DFT results

[DD-PBE0] N_O in low-density a-InGaZnO4 (5.24 g/cm³), at an O site with original Zn–O bonds of 1.99 and 2.00 Å and In–O bonds of 2.05 and 2.16 Å (remark: a learned potential made the glass; not checked against measurements, and a related check on crystals missed; one site in one model): trap depth Ec − Et (+/−) = 1.44 eV, trap level Et − Ev (+/−) = 2.22 eV